DFT results

We ran r²SCAN on MnP-type MoAs and found that its net magnetic moment is 0.00 μB per atom.

We ran r²SCAN on Ho2NiSb2 (P-4m2) (remark: 4f moments left out) and found that its net magnetic moment is 0.00 μB per atom.

When TiNbMoB6 (P-6m2) is calculated with GGA-PBEsol, the net magnetic moment is 0.00 μB per atom.

We ran r²SCAN on NaAgSc2O4 (P63/mmc) and found that its net magnetic moment is 0.00 μB per atom.

When monoclinic HfZrGe2 (No. 14) is calculated with r²SCAN, the net magnetic moment is 0.00 μB per atom.

When monoclinic Rb2AgSbCl6 (No. 14) is calculated with r2SCAN+rVV10, the net magnetic moment is 0.00 μB per atom.

When monoclinic Li3TaO4 (No. 13) is calculated with r²SCAN, the net magnetic moment is 0.00 μB per atom.

We ran r2SCAN+D4 on LiBiO2 (Ibam) and found that its net magnetic moment is 0.00 μB per atom.

We ran r²SCAN on trirutile MgTa2O6 and found that its net magnetic moment is 0.00 μB per atom.

When ScGaO2(OH)2 (Pm) is calculated with r²SCAN, the net magnetic moment is 0.00 μB per atom.

When tetragonal KCuH2 (No. 122) is calculated with HSE, the net magnetic moment is 0.00 μB per atom.

When orthorhombic ScNiGe (No. 62) is calculated with r²SCAN, the net magnetic moment is 0.00 μB per atom.

We ran r2SCAN+U on CeAc2O4S (R-3m) and found that its net magnetic moment is 0.00 μB per atom.

We ran r²SCAN on orthorhombic NbRuP (No. 62) and found that its net magnetic moment is 0.00 μB per atom.

When orthorhombic La4C2Br5 (No. 71) is calculated with r2SCAN+rVV10, the net magnetic moment is 0.00 μB per atom.

We ran r2SCAN+U on hexagonal NaMoSbO6 (No. 173) and found that its net magnetic moment is 0.00 μB per atom.